First-principles data

* α-cristobalite SiO2(101) with 4.9 single silanols per nm², band of the bend of CH bonded to two C and Ru (mixed with the C-C stretch of CH bonded to two C and Ru; the 3rd highest in wavenumber of 6 such; 2 modes per cell) at the reacting site before the step O-Ru(C5H5)(CO)2* + H2O → O-Ru(OH)(CO)2* + CpH (earlier: RuCpEt(CO)2 binds at O-H and loses Et as C2H6), 1.6 nm² cell: rev-vdW-DF2 (remark: not checked against measurements) infrared intensity (per cell, field normal to the surface) 0.6 km/mol
* hydroxyl-terminated monoclinic HfO2(-111) with 2.3 terminal and 2.3 bridged OH per nm², band of the antisymmetric deformation of CH3 bonded to In (4 modes per cell) at the reacting site after the step O-H* + InMe3 → O-InMe2* + CH4, 1.3 nm² surface cell: rev-vdW-DF2 (remark: not checked against measurements; the product may have lower forms) infrared intensity (per cell, field normal to the surface) 1.2 km/mol
* bare Ge(100), with buckled dimers (p(2×2)), band of the antisymmetric C-H stretch of CH3 bonded to C (7 modes per cell) at the reacting site after the step Hf(NEtMe)4 → Hf(NEtMe)3* + NEtMe*, 1.3 nm² cell: DFT (PBEsol) (remark: not checked against measurements; another conformer than in r2SCAN+rVV10; the product may have lower forms; rough, from few k-points) infrared intensity (per cell, summed over both in-plane directions) 210 km/mol
* bare Si(100), with buckled dimers (p(2×2)), band of the Mo-O stretch of O bonded to Mo and Si (one mode per cell) at the reacting site after the step MoO2Cl2 → MoO2Cl* + Cl*, 1.2 nm² cell: r2SCAN+rVV10 (remark: not checked against measurements; the product may have lower forms) infrared intensity (per cell, field normal to the surface) 0.3 km/mol
* amorphous InGaZnO4 with 6.9 OH per nm², band of the antisymmetric W-F stretch of F bonded to W (one mode per cell) at the reacting site after the step O-H* + WF6 → O-WF5* + HF, 1.2 nm² cell: rev-vdW-DF2 (remark: not checked against measurements; one small patch, and a learned potential made the glass; the product may have lower forms) infrared intensity (per cell, field normal to the surface) 6.6 km/mol
* bare Ir(111), band of the symmetric C-H stretch of CH3 bonded to C (2 modes per cell) at the reacting site after the step ZnEt* → Zn* + Et* (earlier: ZnEt2 dissociates at its bond to Et), 1.0 nm² cell: rev-vdW-DF2 (remark: not checked against measurements; the product may have lower forms) infrared intensity (per cell, field normal to the surface) 3.8 km/mol
* zinc-blende ZnS(110), with one H2S for each top Zn, a third of them split into SH and H, band of the antisymmetric Si-C stretch of CH3 bonded to Si (mixed with the rock of CH3 bonded to Si; one mode per cell) at the reacting site after the step S-H* + SiMe3(NMe2) → S-SiMe3* + HNMe2, 1.2 nm² cell: DFT (PBEsol) (remark: not checked against measurements; the product may have lower forms; rough, from few k-points) infrared intensity (per cell, summed over both in-plane directions) 62 km/mol
* O/Ru(0001) at θ = 1/4 ML, hcp hollow sites, (2×2), band of the symmetric Ru-N stretch of N bonded to two C and two Ru (mixed with the motion of the slab's own bonds; skeletal bend at N bonded to two C and two Ru; one mode per cell) at the reacting site after the step Ti(NMe2)4 → Ti(NMe2)3* + NMe2*, 1.0 nm² surface cell: r2SCAN+rVV10 (remark: not checked against measurements; the product may have lower forms) infrared intensity (per cell, field normal to the surface) 0.2 km/mol
* (10-10) face of GaN whose topmost Ga atoms each carry one NH2 and whose topmost N atoms each carry one H, band of the antisymmetric N-H stretch of weakly hydrogen-bonded NH2 bonded to Ga and Hf (one mode per cell) at the reacting site after the step N-H* + HfCl4 → N-HfCl3* + HCl, 1.0 nm² surface cell: rev-vdW-DF2 (remark: not checked against measurements; the product may have lower forms) infrared intensity (per cell, field normal to the surface) 0.5 km/mol
* bare AlN(10-10), band of the antisymmetric C-H stretch of CH3 bonded to N (mixed with the C-H stretch of CH3 bonded to N; the 3rd highest in wavenumber of 3 such; 2 modes per cell) at the reacting site after the step Hf(NMe2)4 → Hf(NMe2)3* + NMe2*, 0.9 nm² cell: DFT (PBEsol) (remark: not checked against measurements; the product may have lower forms; rough, from few k-points) infrared intensity (per cell, summed over both in-plane directions) 130 km/mol
* β-phase Si3N4 (10-10) surface with areal densities of 4.5 NH2/nm² and 4.5 NH/nm², band of the scissor of NH2 bonded to Si (4 modes per cell) at the reacting site before the step N-H* + Hf(NMe2)4 → N-Hf(NMe2)3* + HNMe2, 1.3 nm² surface cell: DFT (PBEsol) (remark: not checked against measurements; rough, from few k-points) infrared intensity (per cell, summed over both in-plane directions) 27 km/mol
* OH-terminated α-Al2O3(0001) with 15.3 bridging OH nm⁻², band of the rock of CH3 bonded to Si (the 2nd highest in wavenumber of 3 such; 2 modes per cell) at the reacting site before the step O-SiMe3* + TiCl4 → O-TiCl3* + SiMe3Cl (earlier: SiMe3(NMe2) binds at O-H and loses NMe2 as HNMe2), 1.4 nm² surface cell: DFT (PBEsol) (remark: not checked against measurements; rough, from few k-points) infrared intensity (per cell, summed over both in-plane directions) 430 km/mol
* bare molybdenum (110) substrate, band of the symmetric Mo-C stretch of CH2 bonded to C and three Mo (mixed with the skeletal bend at CH2 bonded to C and three Mo; skeletal bend at Mo bonded to C and 10 Mo; one mode per cell) at the reacting site before the step Et* → CH2=CH2* + H* (earlier: Et is adsorbed alone), 1.1 nm² surface cell: r2SCAN+rVV10 (remark: not checked against measurements) infrared intensity (per cell, field normal to the surface) 0.0 km/mol